## amorphous 2:1:2 indium-gallium-zinc oxide, O atom (bonded to 3 In and 1 Zn; 3.18 Å from the defect) at an O vacancy holding one H (charge +1; as H on metal; the missing O was bonded to 1 In and 3 Zn; nearest metals Zn at 1.9 Å, Zn at 2.3 Å, Zn at 2.5 Å, In at 2.8 Å and Zn at 3.8 Å)
HSE06 on r²SCAN geometries results
remark: such values missed their lab check; a learned potential made the glass
oxygen-17 quadrupolar coupling C_Q: 2.25 MHz

## amorphous Ga2O3, O atom (bonded to 3 Ga; 3.98 Å from the defect) at an O vacancy holding two H (charge 0; as two H on metals; the missing O was bonded to 3 Ga; nearest metals Ga at 1.8 Å, Ga at 1.9 Å, Ga at 2.0 Å, Ga at 2.8 Å and Ga at 3.2 Å)
HSE06 on r²SCAN geometries results
remark: such values missed their lab check; a learned potential made the glass
oxygen-17 quadrupolar coupling C_Q: 4.69 MHz

## amorphous In-Zn oxide (In:Zn = 1:3), O atom (bonded to 1 In and 3 Zn; 3.55 Å from the defect) at an O vacancy with one H 2.5 Å away (charge -1; as H on metal; the missing O was bonded to 1 In and 3 Zn; the metals nearest to the vacant site are Zn at 1.5 Å, Zn at 1.7 Å, In at 2.1 Å, Zn at 2.1 Å and Zn at 3.1 Å)
LAK on r²SCAN geometries results
remark: such values missed their lab check; a learned potential made the glass; it may ionize in a larger cell; metals trap two of the electrons, and in HSE06 such forms are almost never as stable as charge +1
oxygen-17 quadrupolar coupling C_Q: 3.32 MHz

## amorphous Ga-Zn oxide (Ga:Zn = 1:2), O atom (bonded to 2 Ga and 2 Zn; 2.65 Å from the defect) at interstitial H (charge -1; as H on metal; nearest metals Zn at 1.6 Å, Zn at 1.7 Å, Zn at 2.3 Å, Zn at 2.5 Å and Ga at 2.9 Å)
LAK on r²SCAN geometries results
remark: such values missed their lab check; a learned potential made the glass; usually not the lowest form at this charge; the sign means little, as η is near 1
oxygen-17 quadrupolar coupling C_Q: 3.50 MHz

## amorphous Ga-Zn-O with Ga:Zn = 1:5, O atom (bonded to 1 Ga and 2 Zn; 3.20 Å from the defect) at an O vacancy with one H 2.1 Å away (charge -1; as H on metal; the missing O was bonded to 1 Ga and 2 Zn; the metals nearest to the vacant site are Ga at 1.4 Å, Zn at 1.7 Å, Zn at 1.7 Å, Zn at 2.9 Å and Ga at 3.2 Å)
HSE06 on r²SCAN geometries results
remark: such values missed their lab check; a learned potential made the glass; metals trap two of the electrons, and in HSE06 such forms are almost never as stable as charge +1
oxygen-17 quadrupolar coupling C_Q: 5.35 MHz

## amorphous In-Zn-O with In:Zn = 1:5, O atom (bonded to 1 In and 3 Zn at 1.90 to 2.08 Å), quenched sample no. 6, free of defects
r2SCAN results
remark: such values missed their lab check; a learned potential made the glass
oxygen-17 quadrupolar coupling C_Q: -2.64 MHz
quadrupolar asymmetry parameter ηQ: 0.61

## amorphous In-Ga-O with In:Ga = 1:2, O atom (bonded to 3 Ga at 1.84 to 1.90 Å), quenched sample no. 7, free of defects
HSE06 on r²SCAN geometries results
remark: such values missed their lab check; a learned potential made the glass
oxygen-17 quadrupolar coupling C_Q: 6.32 MHz

## amorphous 3:1:2 indium-gallium-zinc oxide, O atom (bonded to 2 In and 1 Ga; 3.32 Å from the defect) at an O vacancy with one H 2.8 Å away (charge -1; as H on metal; the missing O was bonded to 1 In, 1 Ga and 2 Zn; the metals nearest to the vacant site are Ga at 1.5 Å, In at 1.8 Å, Zn at 2.7 Å, Zn at 2.9 Å and Zn at 3.0 Å)
r2SCAN results
remark: such values missed their lab check; a learned potential made the glass; it may ionize in a larger cell; metals trap two of the electrons, and in HSE06 such forms are almost never as stable as charge +1
oxygen-17 quadrupolar coupling C_Q: 5.71 MHz
quadrupolar asymmetry parameter ηQ: 0.09

## amorphous In-Ga-O with In:Ga = 1:1, O atom (bonded to 1 In and 2 Ga; 2.85 Å from the defect) at an O vacancy (charge 0; the missing O was bonded to 3 In and 1 Ga; nearest metals Ga at 1.6 Å, In at 2.1 Å, In at 2.3 Å, In at 2.6 Å and In at 3.2 Å)
HSE06 on r²SCAN geometries results
remark: such values missed their lab check; a learned potential made the glass
oxygen-17 quadrupolar coupling C_Q: 4.80 MHz

## amorphous In-Ga-O with In:Ga = 3:1, O atom (bonded to 4 In; 2.95 Å from the defect) at an O vacancy (charge +2; the missing O was bonded to 4 In; nearest metals In at 2.1 Å, In at 2.2 Å, In at 2.4 Å, In at 2.6 Å and In at 3.5 Å)
HSE06 on r²SCAN geometries results
remark: such values missed their lab check; a learned potential made the glass; the structure isn't a minimum in HSE06
oxygen-17 quadrupolar coupling C_Q: 1.49 MHz

## amorphous In-Zn-O with In:Zn = 2:1, O atom (bonded to 4 Zn; 3.18 Å from the defect) at an O vacancy (charge 0; the missing O was bonded to 3 In and 1 Zn; nearest metals Zn at 1.8 Å, In at 1.8 Å, In at 2.5 Å, In at 2.7 Å and Zn at 3.8 Å)
LAK on r²SCAN geometries results
remark: such values missed their lab check; a learned potential made the glass
oxygen-17 quadrupolar coupling C_Q: 1.13 MHz

## amorphous Ga-Zn-O with Ga:Zn = 5:1, O atom (bonded to 3 Ga; 3.54 Å from the defect) at interstitial H (charge -1; as H on metal; nearest metals Ga at 1.6 Å, Ga at 1.7 Å, Ga at 2.8 Å, Ga at 3.0 Å and Ga at 3.1 Å)
LAK on r²SCAN geometries results
remark: such values missed their lab check; a learned potential made the glass; usually not the lowest form at this charge
oxygen-17 quadrupolar coupling C_Q: 5.31 MHz

## amorphous 2:1:3 indium-gallium-zinc oxide, O atom (bonded to 2 In, 1 Ga and 1 Zn; 3.24 Å from the defect) at interstitial H (charge -1; as a hydroxyl; nearest metals Zn at 2.4 Å, Ga at 2.5 Å, Ga at 2.5 Å, Ga at 2.6 Å and Zn at 3.3 Å)
r2SCAN results
remark: such values missed their lab check; a learned potential made the glass; metals trap two of the electrons, and in HSE06 such forms are almost never as stable as charge +1; includes a lasting rearrangement of the glass
oxygen-17 quadrupolar coupling C_Q: -4.29 MHz
quadrupolar asymmetry parameter ηQ: 0.61

## amorphous 2:1:1 indium-gallium-zinc oxide, O atom (bonded to 3 In and 1 Ga; 3.77 Å from the defect) at an O vacancy holding two H (charge 0; as two H on metals; the missing O was bonded to 1 In, 2 Ga and 1 Zn; nearest metals Ga at 1.7 Å, Zn at 1.8 Å, In at 2.2 Å, Ga at 3.1 Å and In at 3.7 Å)
HSE06 on r²SCAN geometries results
remark: such values missed their lab check; a learned potential made the glass
oxygen-17 quadrupolar coupling C_Q: 1.78 MHz

## amorphous In-Ga oxide (In:Ga = 1:5), O atom (bonded to 1 In and 2 Ga; 1.86 Å from the defect) at interstitial H (charge +1; as a hydroxyl; nearest metals Ga at 2.4 Å, Ga at 2.6 Å, Ga at 2.7 Å, In at 2.8 Å and In at 2.9 Å)
HSE06 on r²SCAN geometries results
remark: such values missed their lab check; a learned potential made the glass
oxygen-17 quadrupolar coupling C_Q: -4.85 MHz

## a-InGaZnO4 (cooling rate 270 K/ps), O atom (bonded to 2 In and 1 Zn; 2.98 Å from the defect) at two interstitial H from a split H2 (charge 0; as one H on metal and a hydroxyl; the metals nearest to either H are Zn at 1.7 Å, In at 2.1 Å, Zn at 2.5 Å, Zn at 2.5 Å and In at 2.7 Å)
r2SCAN results
remark: such values missed their lab check; a learned potential made the glass
oxygen-17 quadrupolar coupling C_Q: 4.11 MHz
quadrupolar asymmetry parameter ηQ: 0.43

## amorphous In-Ga-Zn oxide (In:Ga:Zn = 3:2:1), O atom (bonded to 2 In and 1 Ga; 2.35 Å from the defect) at an O vacancy holding one H (charge -1; as H on metal; the missing O was bonded to 1 In and 2 Ga; nearest metals Ga at 1.8 Å, In at 2.4 Å, Ga at 2.8 Å, In at 3.4 Å and Ga at 3.5 Å)
LAK on r²SCAN geometries results
remark: such values missed their lab check; a learned potential made the glass; it may ionize in a larger cell; metals trap two of the electrons, and in HSE06 such forms are almost never as stable as charge +1
oxygen-17 quadrupolar coupling C_Q: 5.53 MHz

## amorphous In-Zn-O with In:Zn = 1:1, O atom (bonded to 1 In and 2 Zn; 2.46 Å from the defect) at an O vacancy (charge 0; the missing O was bonded to 1 In and 3 Zn; nearest metals In at 1.5 Å, Zn at 1.9 Å, Zn at 2.2 Å, Zn at 2.9 Å and Zn at 3.3 Å)
LAK on r²SCAN geometries results
remark: such values missed their lab check; a learned potential made the glass; the sign means little, as η is near 1
oxygen-17 quadrupolar coupling C_Q: -3.95 MHz

## amorphous 3:1:1 indium-gallium-zinc oxide, O atom (bonded to 4 In at 2.13 to 2.31 Å), quenched sample no. 8, free of defects
r2SCAN results
remark: such values missed their lab check; a learned potential made the glass
oxygen-17 quadrupolar coupling C_Q: -3.00 MHz
quadrupolar asymmetry parameter ηQ: 0.78

## amorphous Ga-Zn-O with Ga:Zn = 2:1, O atom (of a hydroxyl; neighbours Ga at 1.90 Å (which has 3 O), Zn at 1.95 Å (4 O); H at 0.988 Å; 0.99 Å from the defect) at interstitial H (charge -1; as a hydroxyl; nearest metals Ga at 2.3 Å, Zn at 2.5 Å, Ga at 2.7 Å, Zn at 2.8 Å and Ga at 2.9 Å)
r2SCAN results
remark: such values missed their lab check; a learned potential made the glass; metals trap two of the electrons
oxygen-17 quadrupolar coupling C_Q: 5.92 MHz
quadrupolar asymmetry parameter ηQ: 0.68

## amorphous 5:1:6 indium-gallium-zinc oxide, O atom (neighbours Zn at 1.93 Å (which has 4 O), Zn at 2.10 Å (4 O), In at 2.13 Å (5 O), In at 2.42 Å (4 O); 3.05 Å from the defect) at an O vacancy with one H 2.5 Å away (charge -1; as H on metal; the missing O was bonded to 2 In and 2 Zn; the metals nearest to the vacant site are In at 1.6 Å, In at 1.9 Å, In at 2.5 Å, Zn at 2.5 Å and Zn at 2.8 Å)
r2SCAN results
remark: such values missed their lab check; a learned potential made the glass; it may ionize in a larger cell; metals trap two of the electrons, and in HSE06 such forms are almost never as stable as charge +1; includes a lasting rearrangement of the glass
oxygen-17 quadrupolar coupling C_Q: -2.51 MHz
quadrupolar asymmetry parameter ηQ: 0.65

## amorphous In-Ga-Zn oxide (In:Ga:Zn = 1:2:1), O atom (neighbours Ga at 1.89 Å (which has 4 O), Ga at 1.93 Å (4 O), Zn at 2.04 Å (4 O), Zn at 2.12 Å (4 O); 2.56 Å from the defect) at an O vacancy holding one H (charge +1; as H on metal; the missing O was bonded to 2 Ga and 1 Zn; nearest metals Ga at 1.7 Å, Zn at 2.2 Å, Ga at 2.9 Å, Ga at 3.0 Å and Zn at 3.3 Å)
LAK on r²SCAN geometries results
remark: such values missed their lab check; a learned potential made the glass; includes a lasting rearrangement of the glass; the sign means little, as η is near 1
oxygen-17 quadrupolar coupling C_Q: 3.10 MHz
quadrupolar asymmetry parameter ηQ: 0.91

## amorphous 2:3:1 indium-gallium-zinc oxide, O atom (bonded to 2 In and 1 Ga; 3.47 Å from the defect) at an O vacancy holding one H (charge +1; as H on metal; the missing O was bonded to 2 In and 2 Ga; nearest metals Ga at 1.9 Å, Ga at 2.2 Å, In at 2.4 Å, In at 2.4 Å and Zn at 3.5 Å)
LAK on r²SCAN geometries results
remark: such values missed their lab check; a learned potential made the glass
oxygen-17 quadrupolar coupling C_Q: 5.92 MHz

## amorphous 4:1:1 indium-gallium-zinc oxide, O atom (bonded to 2 In, 1 Ga and 1 Zn; 3.46 Å from the defect) at an O vacancy (charge +2; the missing O was bonded to 2 In and 1 Ga; nearest metals In at 2.3 Å, Ga at 2.6 Å, In at 2.8 Å, Zn at 3.0 Å and In at 3.8 Å)
LAK on r²SCAN geometries results
remark: such values missed their lab check; a learned potential made the glass
oxygen-17 quadrupolar coupling C_Q: 1.97 MHz